Computed values

formula  case  functional  remark  permeation energy barrier ΔE$_{perm}$ (top of the easiest pathway through the glass, with the free gas as zero) [eV]  diffusion barrier (highest point on the lowest-barrier path through the glass, relative to the lowest-energy site) [eV]
densified a-SiO$_{2}$  one Cl2 molecule, at the bottleneck of one simulation cell, within a ring of 9 Si and 9 O, centered 1.96 Å from the nearest atom of the unperturbed glass, shortest contact Cl···O 2.59 Å  rev-vdW-DF2 on r2SCAN+rVV10 geometries  not checked against measurements; the glass is a bond-switching model; for the intact gas, which may also react with the glass  2.68  2.65